Simulation summary

the gas-phase reaction MoO2Cl2 → MoO2Cl + Cl by a collision-limit estimate on CCSD(T)//PBE0-D3(BJ) with Lindemann falloff (remark: not checked against measurements) => log10 of the upper-bound rate coefficient in s⁻¹ (300 °C, 100 Pa N2 buffer gas) -20.5